Simulation summary

When CoNi2Zn (Fm-3m) (double counting: fixed, kelvin: 600) is calculated with PBEsol+DMFT at 600 K with a fixed double counting, the magnetic ions' share of the states at the poorer edge of the gap by DMFT, taken as 0 if there is no gap or a wide band sets it is 0.00 % and the mean lasting moment of the Co atoms by DMFT is 1.70 μB.
We ran r²SCAN+U on Mn2SiO6 (Pbcn) (remark: with a gain too small to trust) and found that its period of the spin spiral is 14 Å, its angle from collinear of the spiral's nearest spins that turn is 48 ° and its twist of the spin spiral is 259 ° per nm.
We ran DFT (r2SCAN) on FePd7Be8 (I4_132) (remark: the magnetic order is undecided) and found that its magnetic moment is 0.00 μB/atom.
We ran hybrid DFT (HSE06) on HgAs2 (P4_12_12) and found that its volume is 27.4 Å³/atom.
When Ba2O(O2) (C2/m) is calculated with DFT (r2SCAN), the formation energy is -2.35 eV/atom.
When CsRb2In6 (P4/mmm) is calculated with DFT (r2SCAN), the magnetic moment is 0.00 μB/atom.
We ran r²SCAN+rVV10 on Mg3AgSb3 (Cm) and found that its density is 5.18 g/cm³, its energy above competing phases is 25 meV/atom, its cohesive energy is 2.76 eV/atom and its states at Fermi level is 0.08 per eV per atom.
When FrAcPo2 (P6_3/mmc) is calculated with r²SCAN+rVV10, the volume is 49.1 Å³/atom.
We ran r²SCAN+U on Cu3MgFe8O16 (P-4m2) and found that its formation energy is -1.53 eV/atom.
We ran DFT (r2SCAN) on HfMoFe4Ga2 (P4/mmm) and found that its magnetic moment is 0.00 μB/atom.
When Zn2HfGeO6 (R3) is calculated with r²SCAN+rVV10, the volume is 10.4 Å³/atom.
We ran DFT (r2SCAN) on PaOs3B (P6_3/mmc) and found that its tensile strain at the peak stress is 16 % and its ideal tensile strength along a cube axis is 19.4 GPa.